First-principles data

HSE06 run on orthorhombic C5CrMo2W2 (space group Amm2), B atom occupying a C lattice site (site 4 of 5), substituted fraction x = 1/25 finished: substitution energy = 0.97 eV
PBEsol run on cubic Br6Fr2W (space group Fm-3m) finished: bulk modulus = 12 GPa
MS-B86bl run on cubic NiSSe (space group P213) (remark: doubtful: it includes the strain energy of another functional's geometry) finished: formation energy = -0.10 eV/atom
HSE06 run on monoclinic MnPtS4 (space group P2/m) finished: largest spin moment on one atom = 3.498 μB
TM run on Tl2PbHfSe4 (space group C2/c), neutral Hf interstitial, 32-atom cell, from the pure elements (remark: doubtful: it includes the strain energy of another functional's geometry) finished: formation energy = 2.20 eV
r²SCAN run on Ca6As3O2 (space group I4/mmm), neutral As vacancy (8-fold site), 33-atom cell, from the pure elements finished: formation energy = 1.27 eV
HISS run on tetragonal BrK3O (101) surface (space group P4/mbm), film thickness 10.6 Å finished: electron affinity = 0.68 eV
WC run on Heusler ScPd2In (space group Fm-3m), (110) surface, 4.6 Å film finished: work function = 3.68 eV
LDA run on monoclinic Hf2LiN3 (space group C2/m) (remark: doubtful) finished: hole mass (harmonic mean over directions) = 0.732 m_e
PBEsol run on monoclinic Co2O7V2 (010) surface (space group C2/m), film thickness 8.5 Å finished: density of states within about 0.2 eV of the Fermi level = 0.592 states/eV per atom, spin polarisation near the Fermi level = -99.97 %, largest spin moment on one atom = 2.455 μB
mBEEF run on Ti6InBi (space group Amm2), neutral In-on-Ti antisite (site 4 of 4), 32-atom cell finished: density of states within about 0.4 eV of the Fermi level = 1.130 states/eV per atom
r²SCAN run on D03 Fe3Ga (space group Fm-3m), Mg substituting for Ga, 1 in 8 finished: density of states within about 0.4 eV of the Fermi level = 0.734 states/eV per atom, spin polarisation near the Fermi level = -54.57 %, net spin moment of the cell = 61.74 μB, largest spin moment on one atom = 2.776 μB
PBEsol run on orthorhombic Cr3Rh5 (space group Amm2) (remark: doubtful) finished: magnetic moment = 0.01 μB/atom
HSE06 run on tetragonal LaNi2Si2 (space group P4/nmm), neutral Si antisite on the Ni site (4-fold site), calculated in a cell of 30 atoms finished: density of states within about 0.4 eV of the Fermi level = 0.375 states/eV per atom
PBEsol run on tetragonal Bi2CoTi4 (space group I4/mcm) finished: calculated band gap = 0.00 eV
PET-OMat-S (machine-learned potential) run on Ta5Mn4Fe (space group P4/mmm) (remark: without LO-TO splitting) finished: highest zone-center phonon = 286 cm-1
HSE06 run on MgMnBi2S4Cl2 (space group C2/m), (010) surface, 5.7 Å film (remark: not the ground state) finished: ionization potential = 5.84 eV
r2SCAN-L run on hexagonal Sb3Zr5 (space group P63/mcm), neutral vacant Zr site (8-fold site), calculated in a cell of 32 atoms finished: density of states within about 0.4 eV of the Fermi level = 0.825 states/eV per atom
HISS run on rhombohedral KO3Ru (space group R-3), neutral vacant K site, calculated in a cell of 70 atoms (remark: doubtful: the cells may differ in a second way, such as a distortion that only some of them made, so their differences needn't come from the stated change) finished: density of states within about 0.4 eV of the Fermi level = 0.139 states/eV per atom
HSE06 run on tetragonal Ti2ZnZr3 (space group P4/mmm) (remark: doubtful: it includes the strain energy of another functional's geometry) finished: formation energy = -0.01 eV/atom
HSE06 run on monoclinic As8P3SbTa6 (space group Cm), intermediate pair configuration (remark: doubtful: it includes the strain energy of another functional's geometry) finished: interaction energy of the pair (negative for attraction) = -0.127 eV
SCAN+rVV10 run on tetragonal ordered CaAu5Al0.5Ga0.5 (space group P-4m2) (remark: doubtful: it includes the strain energy of another functional's geometry) finished: formation energy = -0.55 eV/atom
HSE06 run on SrMg2Ag4 (space group I4/mmm) (remark: doubtful) finished: density of states within about 0.2 eV of the Fermi level = 0.293 states/eV per atom
r2SCAN+SOC run on tetragonal CaGe2PtSi (100) surface (space group I4mm), film thickness 4.4 Å (remark: doubtful: it includes the strain energy of another functional's geometry) finished: surface energy = 0.87 J/m2